Calculated properties

Y3CuO (space group P4/mbm) by AM05 → density of electronic states g(E) within roughly 0.2 eV on either side of the Fermi level 0.770 states/eV per atom
TaMo3Ir2Co2 (space group Fmm2) by PBEsol → density of electronic states g(E) within roughly 0.2 eV on either side of the Fermi level 0.751 states/eV per atom
orthorhombic LuScMn₄C₄ (space group F222, #22) by AM05 → density of electronic states g(E) within roughly 0.2 eV on either side of the Fermi level 0.748 states/eV per atom
Zr2Te (space group Cmcm) by r2SCAN → density of electronic states g(E) within roughly 0.2 eV on either side of the Fermi level 0.578 states/eV per atom
CsCl-type LuZn, under biaxial strain of -1.6% in the (001) plane by rev-vdW-DF2 → density of electronic states g(E) within roughly 0.2 eV on either side of the Fermi level 0.880 states/eV per atom, mean carrier speed at the Fermi energy 3.794 10⁵ m/s, strain energy per atom 3.400 meV atom⁻¹, mean biaxial stress (tension positive) -1.393 GPa
tetragonal Ag₅Cu₃ (space group I4mm, #107) by MS0 → density of electronic states g(E) within roughly 0.2 eV on either side of the Fermi level 0.252 states/eV per atom
rhombohedral CoRhCl₆ (space group R3̄, #148) by r2SCAN → density of electronic states g(E) within roughly 0.2 eV on either side of the Fermi level 0.613 states/eV per atom, spin polarization near the Fermi level -61.94 %, highest spin moment of any atom 2.629 μ_B
trigonal Mg₂ScAs₂ (space group P3̄m1, #164), under biaxial strain of -1% in the (101̄0) plane by vdW-DF-cx → density of electronic states g(E) within roughly 0.2 eV on either side of the Fermi level 0.446 states/eV per atom
MnRhCoGe (space group F-43m), +2% uniaxial strain along [111], other dimensions held by PBEsol → density of electronic states g(E) within roughly 0.2 eV on either side of the Fermi level 0.281 states/eV per atom, mean carrier speed at the Fermi energy 5.828 10⁵ m/s, spin polarization near the Fermi level 88.78 %, highest spin moment of any atom 3.346 μ_B, magnetocrystalline anisotropy energy (positive for an easy axis) 0.013 meV atom⁻¹, magnetocrystalline anisotropy energy per unit volume (positive values favor an easy axis) 0.161 MJ/m³
orthorhombic Mn₂Pd₃Ni₃ (space group Pmmm, #47) by PBEsol+SOC → density of electronic states g(E) within roughly 0.2 eV on either side of the Fermi level 0.982 states/eV per atom, highest spin moment of any atom 3.476 μ_B, maximum absolute local orbital moment 0.038 μ_B
tetragonal TiW₂Al₅ (space group P4/mmm, #123) by r2SCAN → density of electronic states g(E) within roughly 0.2 eV on either side of the Fermi level 0.537 states/eV per atom
orthorhombic Ag₄Co (space group Ibam, #72) by HSE06 → density of electronic states g(E) within roughly 0.2 eV on either side of the Fermi level 0.268 states/eV per atom, spin polarization near the Fermi level -7.77 %, highest spin moment of any atom 2.180 μ_B
trigonal VTaSiC₃ (space group P3m1, #156) by BLYP → density of electronic states g(E) within roughly 0.2 eV on either side of the Fermi level 0.473 states/eV per atom
monoclinic NiAg₅In₄ (space group C2/m, #12), under biaxial strain of -1.2% in the (001) plane by r2SCAN → density of electronic states g(E) within roughly 0.2 eV on either side of the Fermi level 0.399 states/eV per atom, strain energy per atom 1.789 meV atom⁻¹, mean biaxial stress (tension positive) -1.212 GPa
tetragonal WCu₂Zn (space group P4/mmm, #123) by WC → density of electronic states g(E) within roughly 0.2 eV on either side of the Fermi level 0.372 states/eV per atom
cubic UCo₄Sn (space group F4̄3m, #216) by WC → density of electronic states g(E) within roughly 0.2 eV on either side of the Fermi level 1.251 states/eV per atom
tetragonal CoIr₃ (space group I4/mmm, #139) by PBEsol → density of electronic states g(E) within roughly 0.2 eV on either side of the Fermi level 1.203 states/eV per atom, mean carrier speed at the Fermi energy 4.207 10⁵ m/s, spin polarization near the Fermi level 2.15 %, highest spin moment of any atom 1.012 μ_B, mL (most magnetic element) 0.005 μ_B
cubic RhLi₇ (space group Fm3̄m, #225), shear strain of +3.38% between the [001] and [110] directions by PBEsol → density of electronic states g(E) within roughly 0.2 eV on either side of the Fermi level 0.399 states/eV per atom, strain energy per atom 1.218 meV atom⁻¹, τ 0.705 GPa
tetragonal Hf₄Pd₅In (space group P4/mmm, #123) by r²SCAN+SOC → density of electronic states g(E) within roughly 0.2 eV on either side of the Fermi level 0.701 states/eV per atom
orthorhombic CoPd₄In (space group Cmmm, #65) by r2SCAN → density of electronic states g(E) within roughly 0.2 eV on either side of the Fermi level 0.392 states/eV per atom, spin polarization near the Fermi level -17.46 %, GH 50.16 GPa, aggregate Young's modulus Y (VRH) 136.3 GPa, highest spin moment of any atom 2.211 μ_B, Poisson's ratio (Voigt–Reuss–Hill average) 0.359
rhombohedral Pb₂Se₃ (space group R3̄c, #167) by r²SCAN+rVV10 (remark: doubtful: the cell's symmetry or starting geometry may have kept it from a lower structure) → density of electronic states g(E) within roughly 0.2 eV on either side of the Fermi level 0.837 states/eV per atom
rhombohedral Ta₂Zn₂C (space group R3̄m, #166) by r²SCAN+SOC → density of electronic states g(E) within roughly 0.2 eV on either side of the Fermi level 0.329 states/eV per atom
tetragonal MgHf₃N₄ (space group I4/mmm, #139), ε_[001] = +0.75%, uniaxial by r2SCAN → density of electronic states g(E) within roughly 0.2 eV on either side of the Fermi level 0.191 states/eV per atom, strain energy per atom 0.831 meV atom⁻¹, σ_uniaxial (tensile > 0) 3.455 GPa
Cu3FeS4 (space group I-42m) by r2SCAN → density of electronic states g(E) within roughly 0.2 eV on either side of the Fermi level 0.488 states/eV per atom, spin polarization near the Fermi level 65.67 %, highest spin moment of any atom 3.369 μ_B